Calculated properties

InBiSeS2 (space group #62), Vac_In (q = 0) / r²SCAN / change of the net moment by a vacancy 0.00 μB